Computed values

formula; case; method; remark; result
MoO2I* → MoOI* + O* on the Si-terminated tetragonal MoSi2(112) surface; -; optB88-vdW//rev-vdW-DF2; "this method puts whole depositions too far uphill; the surface itself rearranges"; reaction energy at infinite separation of the adsorbed species -0.10 eV
CH2CHCH* → CHCHCH* + H* on Ni(111); -; rev-vdW-DF2; not checked against measurements; reaction energy at infinite separation of the adsorbed species -0.13 eV
hydroxylated α-Al2O3(0001), with 15.3 bridging OH per nm²; "reaction O-H* + O-SiCl3* → (O)2SiCl2* + HCl (later ligand exchange; following O-H* + SiCl4 → O-SiCl3* + HCl; the grafted Si is bonded to one O of the surface), 1.37 nm² cell"; HSE06-D3(BJ)//r2SCAN+rVV10; not checked against measurements; "energy change of reaction, final state = separated products 0.84 eV; reaction energy to the separated products at the best site found 0.54 eV; reaction energy with products still adsorbed 0.30 eV; desorption energy of the gaseous product 0.54 eV"
CH2CHCHCO* → CHCHCHCO* + H* on Rh(111); -; RPBE//rev-vdW-DF2; not checked against measurements; reaction energy at infinite separation of the adsorbed species 0.17 eV
amorphous-phase Zr2Al2O7; reaction Zr-O + HF → Zr-F + H-O of one molecule with one Zr-O bond, at one 2.12 Å bond chosen for a low-lying TS, where the attacked Zr has 6 O neighbors and the leaving O has 2 Al and 1 Zr, at 108° and 130° to the bond; PBE0-D3(BJ) on r2SCAN+rVV10 geometries; "the same calculation in r2SCAN+rVV10 missed its lab check on reaction energies; a learned potential made the glass; other bonds change too; the search is unsure in glasses with a metal; the molecule falls apart with no barrier; the attacked bond doesn't fully break"; overall reaction energy from the free gas molecule and guest-free glass to the product (negative if downhill) -0.79 eV
amorphous SiO2 with 4.1 OH per nm²; "reaction O-H* + (O)2WCl3* → (O)3WCl2* + HCl (later ligand exchange; following O-H* + WCl5 → O-WCl4* + HCl and then O-H* + O-WCl4* → (O)2WCl3* + HCl; the grafted W is bonded to two O of the surface), 1.45 nm² cell"; r2SCAN+rVV10; "not checked against measurements; one patch of a glass that a learned potential made"; reaction energy to the separated products at the best site found 1.03 eV
RuO(OH)* → RuO2* + H* on Ru(10-11); -; rev-vdW-DF2; this method puts whole depositions too far uphill; reaction energy at infinite separation of the adsorbed species -0.35 eV
the reaction Al(Me-amd)(CH3)* → Al(CH3)* + Me-amd* on Al-terminated RuAl(100); Me-amd: N,N'-dimethylacetamidinate; rev-vdW-DF2; this method puts whole depositions too far uphill; reaction energy at infinite separation of the adsorbed species 0.42 eV
*ScBr3 + *H → *ScBr2 + *HBr on the mixed Al/Sc-terminated Al3Sc(111) surface; -; rev-vdW-DF2; this method puts whole depositions too far uphill; reaction energy at infinite separation of the adsorbed species 2.55 eV
a-Si3N4 with an areal density of 4.3 per nm² for NH2 and 4.3 per nm² for NH; "reaction Ru(chd)(CO)3 → RuC9H8O3(NH2)* (in which the surface's Si-N bond parts, with what it took from the surface in brackets; Ru(chd)(CO)3 = tricarbonyl(1,3-cyclohexadiene)ruthenium), 1.16 nm² supercell"; optB88-vdW//r2SCAN+rVV10; "not checked against measurements; its edge-sharing tetrahedra may be unusually reactive; one patch of a glass that a learned potential made; the slab has a lower form"; energy change of reaction from isolated reactants to adsorbed products -0.63 eV
the reaction Ni(tmeda)Cl* → NiCl* + tmeda* on Ni/Si-terminated NiSi(111); tmeda: tetramethylethylenediamine; r2SCAN+rVV10//rev-vdW-DF2; this method puts whole depositions too far uphill; reaction energy at infinite separation of the adsorbed species -0.15 eV
HCOO* → HCO* + O* on Mo(111); -; optB88-vdW//rev-vdW-DF2; not checked against measurements; reaction energy at infinite separation of the adsorbed species -0.25 eV
hydrogenated amorphous silicon, with 10% H (modelled as H12Si108); reaction Si-Si + H2O → Si-OH + H-Si of one molecule with one Si-Si bond, at one 2.34 Å bond picked as typical, with the attacked Si bonded to 4 Si, and the leaving Si to 4 Si at angles of 106°, 106° and 109° to the bond; rev-vdW-DF2 on r2SCAN+rVV10 geometries; "the same calculation in r2SCAN+rVV10 missed its lab check on reaction energies; a learned potential made the glass; other bonds change too; some cells of the glass have a lower form"; overall reaction energy from the free gas molecule and guest-free glass to the product (negative if downhill) 1.41 eV
reaction Ni(Cp)* → Ni* + (Cp)* on Al/Ni-terminated NiAl(110) precovered with 2.1 I per nm²; surface cell area 0.94 nm²; rev-vdW-DF2; this method puts whole depositions too far uphill; reaction energy at infinite separation of the adsorbed species 1.01 eV
fragmentation of adsorbed Nb(CH3O)2 into Nb(CH3O) and CH3O adspecies on Si-terminated NbSi2(10-12); -; RPBE//rev-vdW-DF2; this method puts whole depositions too far uphill; reaction energy at infinite separation of the adsorbed species -0.33 eV
hydroxylated monoclinic ZrO2(-111), with 4.5 bridging OH per nm²; reaction O-H* + Ru(EtCp)(NC4H4) → O-Ru(NC4H4)* + EtCpH (Ru(EtCp)(NC4H4) = (ethylcyclopentadienyl)(pyrrolyl)ruthenium), 1.33 nm² cell; ωB97M-V//r2SCAN+rVV10; not checked against measurements; "energy change of reaction from isolated reactants to adsorbed products 0.47 eV; energy of the separated products relative to the separated reactants 1.90 eV; reaction energy from the separated reactants to the separated products, with the surface annealed 1.33 eV; desorption energy of the gaseous by-product 1.44 eV"
clean W(110) surface; "reaction SiH2I2 → SiH2I* + I* at a full inhibitor layer of butanethiol (bound by BuSH → C4H9* + S* + ½ H2; 2.7 per nm²), less one molecule per cell,, 1.48 nm² supercell"; r2SCAN+rVV10; not checked against measurements; energy change of reaction from isolated reactants to adsorbed products -3.19 eV
H/Si0.5Ge0.5(100)-(2×1) (two H per dimer, one on each atom); reaction Ge2H6 → GeH2(GeH3)* + H* (opening one of the surface's Si-Ge bonds), 1.22 nm² supercell; r2SCAN+rVV10; "not checked against measurements; one random arrangement of the alloy"; energy change of reaction from isolated reactants to adsorbed products -0.52 eV
the reaction SiH3N(CH3)2* → SiH2N(CH3)2* + H* on Co/Si-terminated CoSi(100); -; rev-vdW-DF2; not checked against measurements; reaction energy at infinite separation of the adsorbed species -0.26 eV
elementary step cyclo[C(CH2CH3)(SiI3)CHCHCHCH]* → C5H4Et* + SiI3* on IrSi(011) (Si termination, cell axes b < a < c); -; optB88-vdW//rev-vdW-DF2; not checked against measurements; reaction energy at infinite separation of the adsorbed species -1.29 eV
formation of MoO2(NH2)Cl* and Cl* from MoO2(NH2)Cl2* on the Mo/N-terminated β-Mo2N(001) slab; -; r2SCAN+rVV10//rev-vdW-DF2; this method puts whole depositions too far uphill; reaction energy at infinite separation of the adsorbed species -1.19 eV
PSG with a 1:8 P:Si atomic ratio (modeled as Si32P4O74); reaction P=O + HF → P(F)-OH of one molecule with one P=O bond, at one 1.46 Å bond picked as typical, with the attacked P bonded to 4 O, and the double bond's O to 1 P; r2SCAN on r2SCAN+rVV10 geometries; "the same calculation in r2SCAN+rVV10 missed its lab check on reaction energies; the glass is a bond-switching model"; overall reaction energy from the free gas molecule and guest-free glass to the product (negative if downhill) 0.04 eV
step in which adsorbed CH3NC(CH3)NCH and adsorbed O react to give adsorbed CH3NC(CH3)NC and adsorbed OH on Cu(111); -; optB88-vdW//rev-vdW-DF2; not checked against measurements; reaction energy at infinite separation of the adsorbed species -0.43 eV
BN_ads → B_ads + N_ads on CoSi2(111), Si-terminated; -; rev-vdW-DF2; "not checked against measurements; the surface itself rearranges"; reaction energy at infinite separation of the adsorbed species 1.51 eV